DFT results

When Re_i diffusion in ruthenium monosilicide (RuSi) (Pm-3m, No. 221) is calculated with r²SCAN, the Bader charge of Re (in the lowest state) is -0.60 e, the magnetic moment of Re (in the lowest state) is 0 μB, the relaxation volume (in the lowest state) is 28.2 Å³, the shortest Re-Si distance (in the lowest state) is 2.54 Å and the shortest Re-Ru distance (in the lowest state) is 2.96 Å.
When a substitutional Ge impurity at the Ga site in indium gallium zinc oxide (ZnInGaO4) (R3m, No. 160) (ordered model, charge +1, no free-carrier scattering, 1e20 defects/cm³, 300 K, relaxation-time approximation) is calculated with r²SCAN + T-matrix and Boltzmann transport (remark: this method missed its lab check on dopants that give free carriers; the defect's scattering is probably a little low; the real, disordered material conducts heat much less well), the phonon mean free path (below which 50% of the heat is carried) is 150 nm.
We ran optB88-vdW//rev-vdW-DF2 on SiH3N(CH3)2 adsorbed on Ni-terminated δ-Ni2Si(100) (axes b < a < c) precovered with 22.9 Ni per nm² (1.05 nm² cell) (remark: the same calculation in rev-vdW-DF2 missed its lab check on clean surfaces; a pose with a barely broken bond is lower; an adsorbed state may be short-lived; it may split as it lands) and found that its adsorption energy (negative if bound) is -1.97 eV.
We ran harmonic transition-state theory on r²SCAN+rVV10//rev-vdW-DF2 on hydrogen loss from adsorbed CH3NH (CH3NH* → CH2NH* + H*) on the Mo/Si-terminated (110) slab of tetragonal MoSi2 (remark: the same calculation in rev-vdW-DF2 missed its lab check on barriers) and found that its log10 of the forward rate constant in s⁻¹ (200 °C) is 3.7, its log10 of the forward rate constant in s⁻¹ (300 °C) is 5.2, its log10 of the forward rate constant in s⁻¹ (400 °C) is 6.3 and its log10 of the backward rate constant in s⁻¹ (300 °C, per site at unit coverages) is 3.0.
When a surface Cu atom (bonded to 8 Cu, and to C and Al of the adsorbate; 0.2 Å above the adsorbate-free surface's top heavy atom) beside the adsorbed product of the step AlMe3 → AlMe2* + Me* on clean (100) surface of copper (coverage 0.99 per nm²) is calculated with r²SCAN on r²SCAN+rVV10 geometries (remark: the product may have lower forms), the Bader charge of Cu (ground state) is 0.06 e and the Bader charge of Cu (with the core hole, counting its charge) is 0.57 e.
We ran HSE06 on r²SCAN geometries on an O atom (bonded to 2 Ga and 1 Zn; 3.90 Å from the defect) at an O vacancy holding one H (charge -1; as H on metal; the missing O was bonded to 1 In, 1 Ga and 2 Zn; nearest metals In at 1.6 Å, Ga at 1.6 Å, Zn at 2.5 Å, Ga at 2.9 Å and Zn at 2.9 Å) in amorphous In-Ga-Zn-O (In:Ga:Zn = 1:1:2) (remark: such values missed their lab check; a learned potential made the glass; metals trap two of the electrons, and in HSE06 such forms are almost never as stable as charge +1) and found that its quadrupole coupling C_Q of ¹⁷O is 5.54 MHz.
We ran r²SCAN on r²SCAN+rVV10 geometries on a surface N atom (bonded to H and 3 Ti, and to Al of the adsorbate; donating an H bond to N; 0.2 Å above the adsorbate-free surface's top heavy atom) beside intact adsorbed AlMe2(OiPr) on TiN(111), with a full layer of NH in the places of the next N (coverage 1.08 per nm²) (remark: an idealized termination) and found that its Bader charge of N (ground state) is -1.73 e and its Bader charge of N (with the core hole, counting its charge) is -1.49 e.
When an O atom (bonded to 3 In; 3.37 Å from the defect) at interstitial H (charge -1; as H on metal; nearest metals Zn at 1.6 Å, In at 1.9 Å, In at 2.3 Å, Zn at 3.0 Å and Zn at 3.5 Å) in amorphous In-Ga-Zn oxide (In:Ga:Zn = 3:1:1) is calculated with LAK on r²SCAN geometries (remark: such values missed their lab check; a learned potential made the glass; usually not the lowest form at this charge), the quadrupole coupling C_Q of ¹⁷O is 5.48 MHz.
When Fe on Mo's site beside a vacancy of Te in free-standing monolayer 2H-MoTe2 is calculated with HSE06 (remark: a hybrid suits the metal reservoir poorly; not checked against measurements), the formation energy when neutral (from bcc Fe, bcc Mo and solid Te) is 3.49 eV.
We ran HSE06 ΔSCF on r²SCAN geometries on an O atom (neighbours Ga at 1.80 Å (which has 4 O), Zn at 1.89 Å (4 O), In at 2.19 Å (6 O); 3.69 Å from the defect) at interstitial H (charge -1; as H on metal; nearest metals Zn at 1.7 Å, In at 1.8 Å, Ga at 2.8 Å, Ga at 2.9 Å and Ga at 3.4 Å) in amorphous In-Ga-Zn-O (In:Ga:Zn = 1:4:1) (remark: not checked against measurements; a learned potential made the glass; usually not the lowest form at this charge; without the cell's charged background, about 0.2 eV higher per unit of positive charge) and found that its core-level O 1s binding-energy shift (relative to its element's mean in the defect-free film) is -0.71 eV.
When an Al atom (bonded to 1 H at 1.67 Å and 4 O at 1.82 to 1.93 Å; bonded to the added H; 2.0 Å into the amorphous Al2O3 from the interface at the Ga face (0001) of GaN) at an O vacancy with added 2 H (charge 0; 0.7 Å into the amorphous Al2O3 from the interface at the Ga face (0001) of GaN) in a stack of Al2O3-on-GaN heterostructure with (0001) substrate orientation is calculated with PBEsol ΔSCF on HSE06 geometries (remark: atoms' shifts narrowly missed their lab check; one small model of the interface; the glass has partly ordered; the frozen core made Al's shifts 12% off in test molecules), the core-level Al 2p binding-energy shift (relative to the mean line inside the amorphous Al2O3 without the defect) is -0.47 eV, the initial-state part of the Al 2p shift (relative to the mean line inside the amorphous Al2O3 without the defect) is -0.13 eV and the final-state (screening) part of the Al 2p shift (relative to the mean line inside the amorphous Al2O3 without the defect) is -0.34 eV.
When a near-interfacial V_O center in the SiO2 (amorphous)/β-Ga2O3(-201) stack (5.1 Å into the amorphous SiO2 from interface 1, total charge 0, reaction: Si-Si + a free H atom → Si• + H-Si, or a bridge of H) is calculated with r²SCAN (remark: one path at one site in one model; the start is hardly a minimum; not checked against measurements), the energy of the initial state relative to the neutral site alone and a free H atom is 0.02 eV.